Formula	Space group	System	Functional	Electron affinity χ [eV]
KIrS2	-	(11-20) film, about 11 Å thick (on the ordered crystal's own axes), with Cs for the outermost K	optPBE-vdW	2.45
Na2LiRhH6	Fm-3m	(110) surface, 5.1 Å film	DFT-PBEsol	2.00